DFT results

BiSbTe3 (#11), nanosheet, N = 2 layers by HSE06@PBE -> computed band gap 0.7 eV
mitrofanovite Pt3Te4 (R-3m), Cl substituting for Te (site 2 of 2), 1 in 16 by PBE+D3(BJ) -> lattice constant a 3.985 Å, lattice constant c 34.95 Å, mean distance from the doped site to its 3 nearest neighbours 2.689 Å, change in volume per atom -0.490 %
Fe2CoNi (#123), (110) face, 8.1 Å thick film by DFT-PBEsol (remark: doubtful: the cells may differ in a second way, such as a distortion that only some of them made, so their differences needn't come from the stated change) -> net moment 2.0 μB/atom
silicon carbide (#194) by DFT-PBE -> lattice constant a 2.876 Å, lattice constant c 4.764 Å, density 3.901 g/cm³, mean distance to the nearest neighbour 2.044 Å, shortest distance between two atoms 2.044 Å; vs measured: SiC (4H, P63mc): density 3.2 g/cm³
Y2PBr3 (P4/mmm) by MACE-MPA-0 (machine-learned potential) -> energy of formation -1.6 eV/atom
Ca3CoTiO6 (R-3c) by CHGNet 0.3.0 (machine-learned potential) -> shear modulus (Hill average) 45.57 GPa, Young's modulus (Hill average) 119.1 GPa, elastic constant C11 156.3 GPa, elastic constant C12 78.30 GPa, elastic constant C13 60.83 GPa, elastic constant C33 216.5 GPa
Au2InGa2, (0001) surface slab, approximately 13 Å thick, indexed in the ordered unit cell, with Ge on the outermost Ga sites by DFT-PBEsol -> mean distance to the nearest neighbour 2.617 Å, height between the outermost atoms 10.60 Å, distance from a replaced site to the nearest atom of the rest of the film 2.523 Å
Ga4AlN5 (I-4), (100) surface, 14.1 Å film by DFT-PBEsol -> ionization energy 5.8 eV
ScInGa2O6 (#164) by DFT-PBEsol -> mean electron mass 0.30 m_e
WMo3 (#71), (010) face, 4.4 Å thick film by DFT-PBE -> work function 4.1 eV
In2AlP2As (#8) by revPBE -> volume 26 Å³/atom
chromium (#229), (110) face, 8.0 Å thick film by optB88-vdW (remark: doubtful: it includes the strain energy of another functional's geometry) -> surface energy 3.4 J/m2; vs measured: Cr (bcc, Im-3m): mean surface energy 2.2 J/m²
HfZr5N6 (#187), C-on-N substitution (C_N) (site 1 of 3), 5.56% C doping by DFT (r2SCAN) -> lattice constant a 3.183 Å, lattice constant c 16.46 Å, mean distance from the doped site to its 6 nearest neighbours 2.290 Å, change in volume per atom 0.437 %
WMoS2Te2 (#8) by r²SCAN+D3(BJ) -> volume 21 Å³/atom
VCoSi (#216), neutral vanadium antisite on the Co site, 24 atoms per supercell, pure elements as reference by DFT-PBEsol -> defect formation energy 4.4 eV
CsKBa4As2Br4 (#44) by SCAN (remark: doubtful: it includes the strain energy of another functional's geometry) -> energy of formation -1.8 eV/atom
Pb3HfZrTiO9 (#8) by SevenNet-0 (machine-learned potential) -> highest zone-centre vibration of the computed cell 766.2 cm⁻¹, energy of mixing from Pb3Zr2TiO9 and Pb3Hf2TiO9 in the Cm structure 0.483 meV/atom
GeP, neutral Ge vacancy (site 2 of 3) in a sheet, 36-atom cell by DFT-PBEsol (remark: doubtful: the moment doesn't fit the electron count, so bands are partly filled on this k-mesh) -> net spin moment of the cell 0.999 μB, largest spin moment on one atom 0.708 μB
K3RbH4 (#221) by DFT-PBE -> computed band gap 3.1 eV
CuAl6 (#12), (100) face, 16.8 Å thick film by DFT (LDA) -> work function 4.3 eV
CdZnO2 (#160), (11-20) face, 5.0 Å thick film by DFT-PBE -> electron affinity 4.6 eV
K3NaTeSO8 (#156) by PBE+D3(BJ) (remark: doubtful: it includes the strain energy of another functional's geometry) -> energy of formation -1.6 eV/atom
ZrSnS4 (#10) by HSEsol -> computed widest gap near the Fermi level 0.553 eV, computed gap between filled and empty levels 0.553 eV
PbSnSSe (#160), (11-20) face, 6.3 Å thick film by HSEsol -> ionization energy 4.5 eV
In3Ga3As5Sb (#8), Si-on-As substitution (Si_As) (site 2 of 5), substituted fraction x = 1/15 by DFT-PBE -> lattice constant a 14.13 Å, lattice constant b 4.209 Å, lattice constant c 12.29 Å, mean distance from the doped site to its 4 nearest neighbours 2.497 Å, change in volume per atom -0.397 %
HgZnSSe (#156) by DFT-PBEsol -> volume 24 Å³/atom
MgCdZn2S4 (#6), neutral Mg antisite on the Zn site (Mg_Zn) (site 1 of 2), 32 atoms per supercell, pure elements as reference by DFT-PBE -> defect formation energy -1.2 eV
corundum-type indium oxide (#167), Pb-on-In substitution (Pb_In), substituted fraction x = 1/12 by PET-OMAD-S (machine-learned potential) -> substitution energy 2.2 eV
Nb2WCN2 (#38), (010) face, 4.4 Å thick film by DFT-PBEsol -> surface energy 3.2 J/m2
titanium dioxide (#180), (10-11) face, 7.8 Å thick film by DFT-PBE -> electron affinity 4.5 eV; vs measured: TiO2 (phase not stated): electron affinity 4.2 eV (approximate, solar cell photoanode)
AlGaPAs (#6) by DFT-PBEsol -> volume 21 Å³/atom
HZO (#59), (100) face, 7.1 Å thick film by rev-vdW-DF2 -> electron affinity 2.7 eV